Relaxed structures from a DFT study of these cases:
- C on Ga's site with added H near the interface of Al2O3 on GaN(0001)
- C on Ga's site near the interface of Al2O3 on GaN(0001)

They can include metastable forms and reference structures, such as a clean host or a free molecule. Learned potentials proposed many of the starting structures, and made any amorphous part.

A periodic cell (Al52CGa74H4N75O79, charge +2, net moment 1 μB), relaxed in HSE06:
285
Lattice="11.4785 0 0 -0.4415 11.47 0 -0.3313 -0.3754 23.6772" pbc="T T T"
N 8.741 2.459 0.131
N 2.525 4.007 0.086
N 10.951 4.787 0.139
N 7.855 5.5 0.052
N 0.794 10.093 0.05
N 0.337 1.693 0.212
N 4.744 6.272 0.179
N 6.956 8.562 0.168
N 3.901 9.37 0.192
N 6.538 0.176 0.261
N 1.682 7.066 0.264
N 10.037 7.835 0.3
N 9.156 10.895 0.29
Ga 5.157 1.488 0.682
Ga 2.16 2.199 0.709
Ga 7.352 3.741 0.678
Ga 2.545 10.633 0.742
Ga 10.474 3.011 0.783
Ga 4.31 4.475 0.753
Ga 1.224 5.245 0.8
Ga 9.569 6.005 0.802
Ga 6.552 6.756 0.775
Ga 3.48 7.583 0.823
Ga 0.336 8.358 0.827
Ga 5.66 9.832 0.839
Ga 10.964 11.343 0.799
Ga 8.302 0.732 0.864
Ga 8.679 9.094 0.887
N 5.181 1.448 2.688
N 2.112 2.209 2.694
N 10.503 2.975 2.743
N 7.393 3.734 2.689
N 4.304 4.504 2.725
N 1.223 5.266 2.747
N 6.526 6.799 2.745
N 2.536 10.633 2.72
N 8.293 0.693 2.803
N 9.604 6.015 2.758
N 3.434 7.581 2.771
N 0.343 8.329 2.77
N 8.715 9.108 2.823
N 5.633 9.864 2.788
N 10.953 11.383 2.753
Ga 3.429 0.943 3.349
Ga 5.635 3.227 3.331
Ga 6.509 0.194 3.374
Ga 0.355 1.702 3.365
Ga 8.723 2.492 3.374
Ga 2.548 3.989 3.357
Ga 10.938 4.757 3.385
Ga 7.831 5.505 3.359
Ga 4.759 6.288 3.358
Ga 1.671 7.044 3.375
Ga 10.041 7.803 3.37
Ga 6.947 8.581 3.41
Ga 3.854 9.374 3.389
Ga 0.79 10.11 3.369
Ga 9.189 10.893 3.415
N 6.528 0.193 5.336
N 3.412 0.937 5.338
N 8.738 2.476 5.34
N 5.633 3.236 5.303
N 2.538 4.004 5.326
N 7.832 5.526 5.323
N 4.747 6.318 5.324
N 1.66 7.041 5.33
N 10.033 7.803 5.329
N 0.772 10.08 5.325
N 0.355 1.687 5.35
N 10.937 4.754 5.352
N 6.95 8.613 5.367
N 3.824 9.393 5.379
N 9.225 10.892 5.4
Ga 5.191 1.458 5.937
Ga 7.399 3.744 5.947
Ga 4.314 4.522 5.921
Ga 6.521 6.813 5.95
Ga 3.411 7.581 5.95
Ga 0.322 8.303 5.908
Ga 8.304 0.688 5.968
Ga 2.109 2.234 5.968
Ga 10.505 2.967 5.969
Ga 1.217 5.27 5.982
Ga 9.594 6.022 5.958
Ga 8.737 9.096 5.968
Ga 5.612 9.893 5.966
Ga 2.472 10.649 5.977
Ga -0.467 11.37 5.993
N 0.254 8.078 7.847
N 8.358 0.653 7.931
N 5.184 1.457 7.892
N 2.111 2.265 7.935
N 10.524 2.947 7.941
N 7.412 3.74 7.905
N 4.319 4.551 7.873
N 9.581 6.013 7.924
N 6.528 6.848 7.904
N 3.387 7.615 7.914
N 8.754 9.108 7.933
N 5.547 9.921 7.922
N 1.204 5.281 7.972
N 2.211 10.699 8.024
N -0.201 11.281 8.044
Ga 8.739 2.46 8.545
Ga 5.632 3.261 8.504
Ga 2.585 4.037 8.545
Ga 4.759 6.34 8.494
Ga 6.933 8.655 8.521
Ga 6.53 0.216 8.566
Ga 3.441 1.049 8.594
Ga 10.893 4.762 8.586
Ga 7.811 5.535 8.556
Ga 1.682 7.057 8.609
Ga 9.99 7.778 8.603
Ga 3.773 9.391 8.563
Ga 9.258 10.85 8.596
Ga 0.39 1.764 8.652
C 0.952 10.735 8.71
N 0.894 10.463 10.012
N 5.625 3.291 10.428
N 4.754 6.364 10.417
N 6.492 0.283 10.509
N 3.435 1.011 10.516
N 8.739 2.481 10.477
N 2.606 4.023 10.502
N 7.781 5.557 10.519
N 6.969 8.708 10.452
N 3.832 9.407 10.473
N 9.225 10.895 10.511
N 0.345 1.701 10.615
N 10.862 4.781 10.566
N 1.673 7.077 10.596
N 10.032 7.776 10.556
Ga 1.218 5.206 11.039
Ga 7.38 3.736 11.053
Ga 4.384 4.595 11.086
Ga 6.488 6.907 11.076
Ga 3.485 7.63 11.123
Ga 8.738 9.144 11.128
Ga 5.619 9.965 11.087
Ga 2.572 10.697 11.104
Ga -0.062 -0.16 11.17
Ga 8.286 0.702 11.171
Ga 5.17 1.568 11.184
Ga 2.135 2.26 11.198
Ga 10.46 2.963 11.166
Ga 9.476 5.998 11.303
Ga 0.216 7.968 11.404
H 8.364 0.598 12.703
O 6.564 7.421 12.831
O -0.136 10.512 12.848
O 7.303 3.351 12.861
O 4.785 4.795 12.923
O 1.1 5 12.858
O 3.872 7.535 12.903
O 9.074 8.921 12.925
O 5.284 10.042 12.884
O 4.754 1.958 12.951
O 1.847 2.443 13.014
O 2.526 10.822 12.975
O 10.387 2.999 13.081
O 9.014 6.121 13.146
O 0.205 7.737 13.235
Al 8.113 7.656 13.688
Al 5.603 3.309 13.765
Al 0.518 3.537 13.807
Al 5.278 8.439 13.828
Al 8.706 2.907 13.895
Al 4.064 6.094 13.921
Al 0.864 6.289 14.037
Al 4.092 10.96 13.967
Al 10.548 9.133 14.098
Al 1.116 11.072 14.201
Al 2.901 2.344 14.465
O 8.659 1.327 14.728
O 2.477 6.153 14.77
O -0.284 5.152 14.851
Al 9.337 5.732 14.941
O 6.963 8.644 14.85
O 5.563 0.484 15.008
O 0.405 0.739 15.023
O 4.141 3.559 14.993
O 4.219 9.462 14.976
O 3.108 0.649 15.1
O 5.09 6.906 15.061
O 9.64 7.622 15.101
O 6.676 2.975 15.217
O 8.958 4.024 15.18
O 0.674 9.588 15.175
O 9.448 10.248 15.159
Al 10.148 0.502 15.332
O 1.412 3.062 15.331
Al 7.049 1.173 15.593
O 7.522 5.957 15.655
Al 7.979 9.648 15.928
Al 6.504 7.343 16.136
Al 7.461 4.224 16.297
Al 4.553 0.828 16.511
Al 2.451 6.491 16.513
O 7.297 11.106 16.548
Al 0.662 1.956 16.603
Al 4.342 3.94 16.724
Al -0.157 5.075 16.66
Al 4.071 9.17 16.668
O 10.379 1.451 16.783
O 0.747 6.538 16.789
O 2.592 8.219 16.818
O 9.73 5.825 16.942
Al 0.963 9.062 16.855
Al 9.604 7.605 17.05
O 7.966 8.286 17.071
O 6.183 1.434 17.208
O 3.828 2.335 17.268
O 5.92 4.509 17.364
O 3.224 5.194 17.413
O 5.325 8.065 17.357
O 10.752 8.908 17.418
O 0.033 3.552 17.491
O 3.994 10.758 17.471
O 8.529 3.812 17.763
Al 9.606 2.454 17.995
Al 7.182 0.361 18.078
O 1.533 1.348 18.057
O 1.537 9.831 18.445
O 8.542 1.183 18.725
Al 9.059 5.343 18.7
Al 3.32 2.312 18.966
O 9.689 7.202 18.98
Al 5.066 7.686 19.074
Al 10.289 9.334 19.106
Al 1.547 -0.035 19.18
Al 5.888 4.639 19.195
O 5.926 10.803 19.254
O -0.62 11.036 19.306
Al 0.322 3.481 19.386
O 2.144 3.657 19.352
O 10.724 4.967 19.412
Al 2.929 5.313 19.379
O 4.645 6.014 19.412
O 1.662 6.639 19.426
O 3.738 8.821 19.426
O 8.695 10.122 19.378
Al 4.108 10.657 19.373
O 10.593 2.2 19.481
O 3.392 0.599 19.6
Al 1.932 8.446 19.643
Al 9.879 0.517 19.692
O 4.808 3.271 19.667
O 7.533 5.194 19.704
Al -0.21 6.669 19.817
Al 7.122 9.691 19.882
O 6.488 8.107 19.951
O 0.1 8.498 20.072
O 1.586 -0.291 21.132
O 0.536 3.644 21.311
O 3.043 5.138 21.301
O 3.977 10.623 21.33
O 9.325 0.641 21.419
O 6.732 2.1 21.363
O 5.798 4.775 21.538
O 2.029 8.642 21.467
O 3.409 2.285 21.559
Al 5.237 2.946 21.561
O 8.963 3.86 21.594
O 10.76 6.311 21.551
Al 3.161 0.456 21.677
Al 7.596 5.129 21.652
O 8.009 6.92 21.736
O 7.248 9.758 21.65
O 4.823 7.643 21.753
O 10.036 9.264 21.761
Al 0.476 9.595 21.77
Al 8.344 2.139 21.917
Al 2.236 3.643 21.866
Al 10.604 4.519 21.935
Al 6.624 8.073 21.899
Al 4.473 5.898 21.99
Al 3.654 9.004 22.007
Al 9.618 7.528 22.147
Al 8.771 10.482 22.143
H 6.245 -0.232 22.919
H -0.018 1.301 22.87
H 1.356 6.718 22.923
N 3.091 0.517 23.664
N 5.257 2.869 23.671

A periodic cell (Al52CGa74H4N75O79, charge +1), relaxed in HSE06:
285
Lattice="11.4785 0 0 -0.4415 11.47 0 -0.3313 -0.3754 23.6772" pbc="T T T"
N 5.591 3.244 -0.001
N 0.796 10.092 0.048
N 8.744 2.458 0.134
N 2.525 4.007 0.098
N 10.957 4.789 0.147
N 7.863 5.5 0.06
N 0.339 1.695 0.215
N 4.745 6.27 0.188
N 6.963 8.56 0.17
N 3.904 9.367 0.194
N 6.539 0.176 0.261
N 1.685 7.065 0.271
N 10.043 7.834 0.3
N 9.155 10.892 0.29
Ga 5.157 1.488 0.69
Ga 2.161 2.196 0.722
Ga 7.355 3.741 0.686
Ga 2.548 10.632 0.744
Ga 10.477 3.012 0.791
Ga 4.313 4.472 0.764
Ga 1.227 5.248 0.821
Ga 9.576 6.009 0.818
Ga 6.557 6.753 0.781
Ga 3.48 7.58 0.835
Ga 0.34 8.359 0.834
Ga 5.664 9.83 0.841
Ga 10.964 11.343 0.8
Ga 8.304 0.731 0.868
Ga 8.687 9.088 0.897
N 5.179 1.445 2.693
N 2.111 2.205 2.706
N 10.505 2.975 2.75
N 7.396 3.733 2.696
N 4.304 4.496 2.733
N 6.529 6.792 2.748
N 2.542 10.63 2.714
N 10.95 11.382 2.746
N 8.292 0.692 2.802
N 1.226 5.275 2.77
N 9.614 6.025 2.778
N 3.43 7.574 2.783
N 0.349 8.335 2.774
N 8.725 9.097 2.833
N 5.639 9.859 2.786
Ga 5.639 3.22 3.346
Ga 6.508 0.189 3.381
Ga 3.428 0.933 3.367
Ga 0.351 1.693 3.382
Ga 8.725 2.489 3.385
Ga 2.546 3.986 3.374
Ga 10.941 4.754 3.404
Ga 7.84 5.504 3.373
Ga 4.76 6.28 3.365
Ga 1.663 7.059 3.415
Ga 10.064 7.812 3.412
Ga 6.951 8.574 3.414
Ga 3.858 9.37 3.393
Ga 0.794 10.119 3.372
Ga 9.188 10.89 3.42
N 6.522 0.184 5.337
N 8.739 2.471 5.346
N 5.637 3.222 5.315
N 2.529 3.998 5.34
N 7.851 5.524 5.334
N 4.752 6.297 5.324
N 0.779 10.112 5.304
N 3.408 0.917 5.353
N 0.344 1.667 5.362
N 10.94 4.745 5.365
N 1.64 7.075 5.385
N 10.082 7.825 5.386
N 6.952 8.597 5.363
N 3.834 9.378 5.367
N 9.21 10.884 5.39
Ga 4.312 4.504 5.932
Ga 8.296 0.682 5.974
Ga 5.18 1.442 5.96
Ga 2.099 2.215 5.981
Ga 10.508 2.954 5.992
Ga 7.405 3.74 5.963
Ga 1.214 5.282 6.001
Ga 9.617 6.032 5.979
Ga 6.525 6.799 5.958
Ga 3.428 7.57 5.958
Ga 0.353 8.392 6.021
Ga 8.73 9.093 5.978
Ga 5.615 9.88 5.97
Ga 2.477 10.616 6.011
Ga -0.489 11.345 6.025
N 8.336 0.643 7.93
N 5.133 1.41 7.91
N 2.088 2.228 7.938
N 7.417 3.736 7.917
N 4.309 4.514 7.876
N 9.647 6.066 7.934
N 6.534 6.818 7.903
N 3.419 7.575 7.903
N 8.731 9.088 7.925
N 5.553 9.895 7.919
N 10.545 2.903 7.956
N 1.198 5.343 7.975
N 2.187 10.53 8.045
N 0.425 8.675 8.056
N -0.273 11.129 8.066
Ga 5.617 3.223 8.51
Ga 2.559 4.022 8.544
Ga 4.764 6.3 8.497
Ga 6.931 8.626 8.522
Ga 6.511 0.196 8.568
Ga 3.351 0.921 8.591
Ga 0.395 1.615 8.644
Ga 8.745 2.443 8.551
Ga 10.91 4.745 8.589
Ga 7.853 5.546 8.562
Ga 1.675 7.153 8.598
Ga 10.074 7.866 8.6
Ga 3.775 9.355 8.553
C 0.783 10.096 8.582
Ga 9.239 10.827 8.586
N 0.786 10.067 10.158
N 5.62 3.261 10.433
N 4.767 6.329 10.415
N 6.96 8.683 10.448
N 6.477 0.262 10.509
N 3.388 0.948 10.52
N 8.738 2.461 10.481
N 2.59 3.999 10.495
N 7.809 5.546 10.519
N 10.055 7.776 10.531
N 3.832 9.382 10.47
N 9.201 10.883 10.507
N 0.343 1.639 10.61
N 10.869 4.752 10.555
N 1.689 7.06 10.558
Ga 7.386 3.727 11.045
Ga 1.214 5.236 11.004
Ga 10.471 2.934 11.148
Ga 4.37 4.566 11.079
Ga 6.498 6.878 11.071
Ga 3.486 7.598 11.099
Ga 8.74 9.117 11.099
Ga 5.607 9.94 11.077
Ga 2.508 10.628 11.094
Ga 8.275 0.68 11.171
Ga 5.134 1.532 11.171
Ga 2.117 2.236 11.186
Ga 0.319 8.263 11.182
Ga -0.503 11.258 11.154
Ga 9.528 6.029 11.277
H 8.332 0.6 12.705
O 1.11 5.022 12.827
O 6.559 7.4 12.828
O 4.741 1.957 12.944
O 7.306 3.356 12.861
O 4.767 4.788 12.919
O 3.87 7.523 12.889
O 9.053 8.934 12.907
O 5.286 10.025 12.878
O -0.172 10.575 12.896
O 1.843 2.457 13.008
O 2.518 10.807 12.983
O 10.402 3.009 13.072
O 9.022 6.13 13.126
O 0.222 7.825 13.099
Al 5.603 3.31 13.75
Al 8.113 7.656 13.662
Al 0.531 3.577 13.785
Al 5.273 8.421 13.811
Al 8.723 2.912 13.878
Al 4.036 6.088 13.915
Al 0.846 6.372 13.922
Al 4.095 10.942 13.949
Al 10.564 9.143 14.025
Al 1.115 11.076 14.204
Al 2.897 2.354 14.453
O 8.672 1.337 14.727
O -0.27 5.223 14.822
O 2.432 6.197 14.751
O 6.962 8.634 14.839
Al 9.349 5.743 14.91
O 5.569 0.473 14.99
O 4.137 3.569 14.987
O 4.217 9.45 14.968
O 0.424 0.743 15.063
O 3.113 0.669 15.107
O 5.077 6.892 15.057
O 9.66 7.624 15.082
O 9.457 10.244 15.141
O 6.674 2.977 15.212
O 8.977 4.031 15.166
O 0.693 9.589 15.173
Al 10.157 0.495 15.328
O 1.401 3.087 15.324
Al 7.053 1.171 15.575
O 7.524 5.955 15.639
Al 7.99 9.641 15.904
Al 6.504 7.338 16.117
Al 7.472 4.226 16.28
Al 4.551 0.827 16.489
Al 2.425 6.487 16.502
O 7.305 11.098 16.533
Al 0.658 1.954 16.591
Al -0.159 5.072 16.631
Al 4.349 3.946 16.714
Al 4.067 9.161 16.658
O 10.375 1.433 16.792
O 2.585 8.216 16.823
O 9.727 5.826 16.934
O 0.747 6.506 16.888
Al 0.969 9.085 16.853
Al 9.622 7.608 17.021
O 7.979 8.283 17.055
O 6.184 1.423 17.192
O 3.838 2.34 17.262
O 5.331 8.064 17.348
O 5.928 4.51 17.357
O 3.233 5.202 17.399
O 10.76 8.914 17.414
O 0.005 3.546 17.48
O 3.992 10.755 17.46
O 8.53 3.812 17.755
Al 9.612 2.457 17.988
Al 7.188 0.354 18.06
O 1.535 1.363 18.064
O 1.545 9.842 18.449
O 8.539 1.184 18.722
Al 9.066 5.348 18.687
Al 3.31 2.313 18.949
O 9.699 7.209 18.976
Al 5.07 7.685 19.064
Al 10.285 9.324 19.101
Al 1.544 -0.028 19.183
Al 5.893 4.637 19.184
O 5.927 10.803 19.244
O 2.141 3.665 19.338
O -0.622 11.032 19.305
Al 0.32 3.483 19.377
O 10.72 4.964 19.419
Al 2.935 5.315 19.374
O 4.652 6.013 19.408
O 3.744 8.821 19.423
O 8.694 10.12 19.378
Al 4.106 10.659 19.359
O 10.592 2.2 19.483
O 1.677 6.641 19.457
O 3.395 0.604 19.598
Al 1.937 8.448 19.642
Al 9.876 0.516 19.686
O 4.808 3.276 19.666
O 7.539 5.191 19.702
Al -0.2 6.667 19.807
O 6.487 8.107 19.95
Al 7.12 9.691 19.879
O 0.105 8.501 20.07
O 1.586 -0.284 21.133
O 0.542 3.644 21.313
O 3.054 5.129 21.305
O 3.979 10.625 21.328
O 9.323 0.639 21.417
O 6.735 2.107 21.366
O 5.804 4.777 21.547
O 10.768 6.313 21.55
O 2.033 8.652 21.467
O 3.411 2.288 21.566
Al 5.238 2.95 21.559
O 8.969 3.86 21.601
O 7.246 9.758 21.648
Al 3.164 0.459 21.677
Al 7.602 5.128 21.651
O 8.013 6.92 21.736
O 4.826 7.642 21.757
O 10.036 9.262 21.759
Al 0.477 9.597 21.767
Al 8.348 2.14 21.92
Al 2.239 3.644 21.879
Al 10.612 4.522 21.938
Al 6.627 8.072 21.9
Al 4.477 5.896 21.999
Al 3.658 9.005 22.009
Al 9.624 7.526 22.147
Al 8.77 10.48 22.143
H 6.244 -0.23 22.919
H -0.011 1.307 22.873
H 1.356 6.713 22.93
N 3.092 0.518 23.665

A periodic cell (Al52CGa74H4N75O79, charge +1), relaxed in HSE06:
285
Lattice="11.4785 0 0 -0.4415 11.47 0 -0.3313 -0.3754 23.6772" pbc="T T T"
N 0.788 10.103 0.049
N 8.731 2.471 0.123
N 2.517 4.018 0.097
N 10.949 4.804 0.144
N 7.856 5.511 0.059
N 0.329 1.707 0.208
N 4.737 6.279 0.19
N 6.953 8.568 0.169
N 3.893 9.374 0.201
N 6.523 0.183 0.255
N 1.676 7.077 0.278
N 10.04 7.846 0.297
N 9.145 10.902 0.286
Ga 5.144 1.497 0.691
Ga 2.152 2.206 0.718
Ga 7.345 3.753 0.685
Ga 10.463 3.026 0.781
Ga 4.304 4.481 0.766
Ga 1.219 5.259 0.822
Ga 9.568 6.024 0.818
Ga 6.549 6.763 0.784
Ga 3.472 7.588 0.842
Ga 0.332 8.374 0.844
Ga 5.654 9.838 0.844
Ga 2.537 10.641 0.752
Ga 10.955 11.355 0.798
Ga 8.287 0.744 0.854
Ga 8.679 9.096 0.892
N 5.157 1.455 2.693
N 2.103 2.217 2.696
N 10.483 3.001 2.731
N 7.379 3.749 2.694
N 4.293 4.506 2.734
N 2.523 10.637 2.727
N 10.931 11.401 2.74
N 8.265 0.713 2.781
N 1.217 5.289 2.771
N 9.603 6.047 2.779
N 6.519 6.803 2.75
N 3.422 7.582 2.79
N 0.341 8.354 2.786
N 8.713 9.104 2.822
N 5.625 9.867 2.789
Ga 5.625 3.228 3.347
Ga 6.489 0.203 3.377
Ga 3.407 0.94 3.373
Ga 0.332 1.724 3.36
Ga 8.709 2.503 3.377
Ga 2.535 3.994 3.374
Ga 10.926 4.773 3.399
Ga 7.832 5.518 3.375
Ga 4.753 6.286 3.369
Ga 1.653 7.072 3.42
Ga 10.056 7.832 3.419
Ga 6.943 8.585 3.415
Ga 3.845 9.378 3.399
Ga 0.767 10.144 3.395
Ga 9.156 10.907 3.397
N 6.484 0.196 5.329
N 0.32 1.736 5.305
N 8.717 2.491 5.335
N 5.62 3.223 5.318
N 2.521 4.005 5.34
N 7.848 5.54 5.337
N 4.75 6.298 5.328
N 0.73 10.158 5.337
N 9.14 10.906 5.333
N 3.377 0.909 5.37
N 10.927 4.783 5.355
N 1.638 7.089 5.396
N 10.086 7.855 5.403
N 6.945 8.606 5.365
N 3.82 9.379 5.381
Ga 4.301 4.505 5.934
Ga 11.331 -0.028 6.021
Ga 8.257 0.703 5.968
Ga 5.149 1.444 5.968
Ga 2.064 2.217 5.975
Ga 10.484 2.993 5.982
Ga 7.388 3.754 5.962
Ga 1.204 5.286 5.993
Ga 9.612 6.062 5.986
Ga 6.523 6.811 5.96
Ga 3.43 7.566 5.964
Ga 0.364 8.421 6.02
Ga 8.727 9.129 5.976
Ga 5.611 9.89 5.965
Ga 2.447 10.602 6.01
N 11.297 0.004 7.894
N 8.219 0.696 7.921
N 5.078 1.402 7.921
N 2.059 2.206 7.937
N 10.486 3.024 7.941
N 7.387 3.762 7.916
N 4.301 4.503 7.88
N 9.648 6.119 7.943
N 6.544 6.829 7.907
N 3.448 7.545 7.915
N 8.754 9.122 7.926
N 5.585 9.893 7.919
N 1.204 5.308 7.973
N 0.536 8.628 8.123
N 2.216 10.414 8.118
Ga 8.72 2.467 8.53
Ga 5.604 3.212 8.511
Ga 2.557 3.982 8.541
Ga 4.793 6.272 8.502
Ga 6.971 8.631 8.523
Ga 9.191 10.928 8.534
Ga 6.47 0.213 8.579
Ga 3.312 0.914 8.62
Ga 0.289 1.667 8.578
Ga 10.891 4.788 8.596
Ga 7.859 5.556 8.561
Ga 1.742 7.041 8.626
Ga 10.076 7.899 8.627
Ga 3.884 9.29 8.58
C 1.148 9.735 8.771
N 0.939 9.915 10.149
N 5.625 3.243 10.439
N 4.79 6.307 10.421
N 6.475 0.254 10.53
N 3.391 0.922 10.541
N 8.741 2.456 10.471
N 2.602 3.969 10.496
N 7.823 5.537 10.522
N 6.989 8.671 10.453
N 3.886 9.347 10.491
N 9.214 10.873 10.491
N 0.344 1.627 10.588
N 10.879 4.749 10.569
N 1.723 7.009 10.582
N 10.078 7.769 10.55
Ga 7.391 3.718 11.043
Ga 1.228 5.192 11.024
Ga 10.472 2.924 11.141
Ga 4.377 4.547 11.084
Ga 6.517 6.868 11.076
Ga 3.516 7.567 11.121
Ga 8.764 9.12 11.101
Ga 5.651 9.926 11.101
Ga 2.584 10.603 11.135
Ga -0.515 11.274 11.141
Ga 8.285 0.679 11.163
Ga 5.135 1.527 11.192
Ga 2.106 2.211 11.178
Ga 0.341 8.191 11.225
Ga 9.536 6.018 11.288
H 8.352 0.601 12.699
O 1.131 4.988 12.847
O 6.573 7.392 12.832
O -0.134 10.553 12.849
O 7.308 3.343 12.86
O 4.782 4.785 12.92
O 3.883 7.508 12.909
O 9.072 8.926 12.911
O 5.306 10.009 12.898
O 4.713 1.976 12.962
O 1.842 2.417 13.002
O 2.549 10.777 13.004
O 10.407 2.993 13.071
O 9.032 6.122 13.135
O 0.24 7.793 13.12
Al 8.127 7.651 13.668
Al 5.612 3.315 13.758
Al 0.542 3.537 13.788
Al 5.29 8.402 13.827
Al 8.729 2.903 13.877
Al 4.05 6.07 13.933
Al 0.86 6.336 13.943
Al 10.574 9.126 14.037
Al 4.115 10.914 13.975
Al 1.128 11.074 14.2
Al 2.935 2.339 14.423
O 8.674 1.329 14.727
O -0.266 5.205 14.832
O 2.446 6.182 14.764
O 6.974 8.624 14.844
Al 9.356 5.733 14.919
O 5.574 0.473 14.992
O 0.424 0.734 15.04
O 4.145 3.579 14.99
O 4.24 9.432 14.988
O 3.12 0.657 15.107
O 5.094 6.876 15.069
O 9.669 7.62 15.087
O 9.464 10.241 15.136
O 6.678 2.973 15.217
O 8.978 4.021 15.167
O 0.691 9.585 15.165
Al 10.162 0.493 15.324
O 1.427 3.067 15.315
Al 7.059 1.168 15.579
O 7.535 5.949 15.646
Al 7.998 9.636 15.906
Al 6.516 7.331 16.13
Al 7.476 4.221 16.285
Al 4.556 0.826 16.496
Al 2.431 6.487 16.511
O 7.31 11.092 16.534
Al 0.676 1.953 16.583
Al -0.153 5.074 16.64
Al 4.35 3.947 16.718
Al 4.075 9.157 16.678
O 10.39 1.438 16.781
O 2.589 8.217 16.824
O 9.732 5.822 16.936
O 0.748 6.517 16.877
Al 0.97 9.079 16.85
Al 9.628 7.604 17.028
O 7.986 8.28 17.058
O 6.191 1.42 17.194
O 3.845 2.339 17.264
O 5.93 4.51 17.361
O 3.233 5.2 17.407
O 5.339 8.058 17.358
O 10.761 8.917 17.411
O 0.021 3.546 17.477
O 3.997 10.756 17.465
O 8.536 3.809 17.757
Al 9.623 2.456 17.98
Al 7.195 0.349 18.061
O 1.544 1.358 18.056
O 1.545 9.841 18.445
O 8.549 1.183 18.711
Al 9.066 5.346 18.689
Al 3.312 2.314 18.952
O 9.7 7.209 18.972
Al 5.071 7.685 19.073
Al 10.288 9.329 19.098
Al 1.547 -0.028 19.179
Al 5.893 4.64 19.188
O 5.931 10.804 19.247
O 2.142 3.664 19.341
O -0.62 11.036 19.3
Al 0.322 3.487 19.379
O 10.725 4.968 19.412
Al 2.936 5.314 19.379
O 4.651 6.014 19.411
O 3.744 8.825 19.419
O 8.695 10.121 19.374
Al 4.11 10.662 19.367
O 10.598 2.201 19.478
O 1.678 6.643 19.453
O 3.397 0.605 19.6
Al 1.937 8.451 19.642
Al 9.88 0.52 19.685
O 4.803 3.281 19.667
O 7.539 5.196 19.701
Al -0.2 6.671 19.806
Al 7.123 9.691 19.88
O 6.489 8.108 19.954
O 0.105 8.503 20.067
O 1.585 -0.281 21.129
O 0.538 3.651 21.312
O 3.051 5.133 21.306
O 3.977 10.627 21.331
O 9.319 0.646 21.411
O 6.729 2.114 21.357
O 5.801 4.785 21.546
O 10.764 6.32 21.546
O 2.03 8.655 21.467
O 3.405 2.292 21.565
Al 5.232 2.957 21.562
O 8.966 3.869 21.595
O 7.246 9.763 21.648
Al 3.16 0.462 21.679
Al 7.599 5.138 21.654
O 8.012 6.928 21.736
O 4.82 7.649 21.756
O 10.035 9.271 21.755
Al 0.475 9.603 21.77
Al 8.34 2.148 21.913
Al 2.234 3.649 21.88
Al 10.608 4.53 21.939
Al 6.623 8.078 21.903
Al 4.473 5.903 22.002
Al 3.652 9.01 22.018
Al 9.623 7.534 22.146
Al 8.768 10.488 22.142
H 6.219 -0.226 22.913
H -0.02 1.318 22.866
H 1.346 6.729 22.937
N 3.082 0.523 23.664
N 5.251 2.877 23.674
